Al$_5$Ni$_2$ (space group R$\bar{3}$m, no. 166), (11$\bar{2}$0) surface, 7.1 Å thick film by PBE -> calculated band gap 0.0 eV
ordered Zr$_{0.5}$Ti$_{0.5}$Mg$_{0.75}$Cd$_{0.25}$ (space group I4mm, no. 107), Ta on the Zr site (site 2 of 2), 25% Ta doping by MS2 -> density of states within about 0.4 eV of the Fermi level 0.684 states/eV per atom
TaTe2 (space group P63mc), sheet, 2 layers by PBE+D3(BJ) -> cleavage energy 0.7 J/m2
CdI2-type vanadium ditelluride, 2D sheet, 2 monolayers by LDA -> magnetic moment 0.0 μB/atom
zinc-blende AlP (space group F-43m), (110) surface, 3.9 Å film by r2SCAN -> ionization potential 6.3 eV
Zn$_3$S$_2$Se (space group P3m1, no. 156), (11$\bar{2}$0) surface, 3.9 Å thick film by PBEsol -> ionization potential 6.0 eV
Ga$_3$P$_2$As (space group Imm2, no. 44), (010) surface, 11.7 Å thick film by LDA -> calculated smallest direct gap 1.563 eV
titanium (Ti), thin (11$\bar{2}$0)-oriented layer, approx. thickness 7 Å, Ta instead of the outermost Ti by PBE -> density of states within about 0.2 eV of the Fermi level 1.420 states/eV per atom
Al$_4$Ni$_3$ (space group C2/m, no. 12), (001) surface, 13.7 Å thick film by r2SCAN -> work function 4.4 eV
orthorhombic tungsten ditelluride, 2D sheet, 2 monolayers by PBE+D3(BJ) -> mean distance to the nearest neighbour 2.748 Å, height between the outermost atoms 11.06 Å, mean spacing of the layers 6.875 Å
AlTaTiC (space group P$\bar{3}$m1, no. 164) by LAK -> density of states within about 0.4 eV of the Fermi level 0.279 states/eV per atom
PdAg$_2$O$_2$ (space group Immm, no. 71), (100) surface, 10.7 Å thick film by LDA -> work function 5.3 eV